Simulation summary

[DFT-r2SCAN] monoclinic Sr2Mg3Au2 intermetallic (C2/m, No. 12): ΔE_f = -0.54 eV/atom
[r²SCAN+U] monoclinic strontium cobaltite (SrCoO3) (C2/c, No. 15): ΔE_f = -1.94 eV/atom
[DFT-r2SCAN] Sc5HfGa6 (Immm): ΔE_f = -0.57 eV/atom
[DFT-r2SCAN] tetragonal copper gallium chromium selenide CuGaCrSe4 (P4_122, No. 91): ΔE_f = -0.56 eV/atom